First-principles data

r2SCAN gives a (0001)-oriented OSc6 surface (P-31m) a surface energy of 1.4 J/m2.
r2SCAN predicts that the (101) surface of Sn2TeS (P21/m) has a surface energy of 0.2 J/m2.
r2SCAN gives a (20-21)-oriented C2GaHf4 surface (P63/mmc) a surface energy of 2.2 J/m2.
r2SCAN predicts that a (100)-oriented Ge2MnPd7 surface (I4/mmm) has a surface energy of 1.4 J/m2.
r2SCAN predicts that a (010)-oriented Ba3Ir surface (Pnma) has a surface energy of 0.2 J/m2.
r²SCAN+rVV10 predicts that a (100)-oriented SbZr surface (P213) has a surface energy of 1.3 J/m2.
r²SCAN+rVV10 predicts that a (310)-oriented CuN3 surface (I41/amd) (remark: perhaps lowered by a distortion) has a surface energy of 0.2 J/m2.
r²SCAN+rVV10 predicts that a (010)-oriented Hf2Se3 surface (Cc) has a surface energy of 0.9 J/m2.
r2SCAN gives the (021) surface of Zr3GeSi (Cmmm) a surface energy of 1.9 J/m2.
r2SCAN predicts that a (10-3)-oriented GaLiZn3 surface (P21/m) (remark: perhaps lowered by a distortion) has a surface energy of 0.7 J/m2.
PBEsol predicts that a (331)-oriented NbSnTi2 surface (Fm-3m) has a surface energy of 2.1 J/m2.
r2SCAN predicts that a (10-17)-oriented BiFeMg2O6 surface (R3) (remark: may be polar) has a surface energy of 1.3 J/m2.
r2SCAN predicts that a (01-13)-oriented Al2Ni4Ti3 surface (P-3m1) (without spin polarization) has a surface energy of 2.1 J/m2.
r2SCAN gives a (10-10)-oriented CuHf5Sb3 surface (P63/mcm) a surface energy of 1.2 J/m2.
PBEsol predicts that a (203)-oriented Al16Pd3Y4 surface (P4/mmm) has a surface energy of 1.4 J/m2.
r2SCAN predicts that a (10-11)-oriented Co2Ga9La surface (P6/mmm) (without spin polarization) has a surface energy of 0.9 J/m2.